DFT results

crystal, symmetry, functional, result, experiment
Ni5Zn2GaB2, "P4/mbm, No. 127", r2SCAN, average Bader volume of Ni 11.1 Å^3; average Bader volume of Zn 10.9 Å^3; average Bader volume of Ga 12.3 Å^3; average Bader volume of B 7.4 Å^3, -
C12H13ClN2O, "Pmn21, No. 31", r²SCAN+rVV10 shifted to the HSE06 gap, "RI at 589 nm (along a) 1.69; n (E ∥ b, λ = 589 nm) 1.87; refractive index for 589 nm light polarised parallel to the c-axis 1.73", -
C25H25BrO5, "P1, No. 1", HSE06, theoretical band-gap energy 4.2 eV, -
C10H14Cl2N4O7P2, "C2/c, No. 15", r²SCAN+rVV10, ΔE_hull 172 meV per atom; cohesive energy of the solid 4.74 eV atom⁻¹; theoretical density 1.82 g/cm^3, -
Ba3Ir4Ge16, "I4/mmm, No. 139", r2SCAN, number of electrons in occupied 4p states per Ge atom 2.7; occupied Ge 4p band centre relative to EF -3.53 eV, -
TlBa2NbO6, "I4/m, No. 87", r²SCAN shifted to the HSE06 gap, photon energy hν at the 1 per micron onset of direct absorption 4.31 eV; theoretical absorption onset relative to the band gap 0.76 eV; photon energy hν at the 10 per micron onset of direct absorption 4.65 eV; direct optical absorption coefficient α at λ = 589 nm 0.00 per μm; maximum theoretical PV efficiency for a 0.5-micrometer-thick absorber (direct absorption only) 0.0 %, -
CuSO4, C2/c, r²SCAN shifted to the HSE06 gap, "n (E ∥ b, λ = 589 nm) 1.66; RI at 589 nm (vibration direction 43° from a) 1.71; principal refractive index at 589 nm (axis inclined 36° to c) 1.77", "CuSO4 (Pnma): refractive index = 1.733 (at 589 nm, 298 K)"
TlSrPS4, "Pnma, No. 62", r²SCAN+rVV10, "m*h,b 0.48 mₑ; hole mass along the a-axis 2.9 mₑ; hole effective mass along the c axis 11 mₑ", -
Sr3SiAs4, "Pnma, No. 62", r²SCAN+rVV10, number of electrons in occupied 3p states per Si atom 2.5; number of electrons in occupied 4s states per As atom 1.7; As 4s-band center vs. VBM (occupied states) -10.07 eV; number of electrons in occupied 4p states per As atom 4.2; As 4p-band center vs. VBM (occupied states) -2.00 eV, -
KZrVO5, C2/c, r²SCAN+SOC, spin-orbit-induced spin splitting in the valence band 0.00 meV; linear spin-splitting coefficient for holes 0.00 eV Å; conduction band spin-splitting energy 0.00 meV; SOC-induced spin-splitting parameter α (conduction band) 0.00 eV Å, -
K2LaCeTe4, "P2/m, No. 10", r²SCAN+rVV10, ΔE_hull 0.0 meV per atom; cohesive energy of the solid 4.26 eV atom⁻¹; theoretical density 4.73 g/cm^3; spin-orbit-corrected formation energy per atom -1.699 eV atom⁻¹, -
lucabindiite (KAs4O6Cl), -, r²SCAN+rVV10, conduction-band effective mass parallel to the ab plane 1.0 mₑ; electron effective mass me* along the c direction 1.9 mₑ, -
V5Ru6In, "Immm, No. 71", r2SCAN, V/N 14 A^3/atom, -
RbKIrF6, "P312, No. 149", r2SCAN, Curie–Weiss θ -1.7 K, -
C18H4N2O4, "P21/c, No. 14", HSE06, theoretical band-gap energy 2.4 eV, -
Ba4Pt2Cl, R-3m, r²SCAN+rVV10, ρ × λ (worst axis) 143 ×10⁻¹⁶ Ω m², -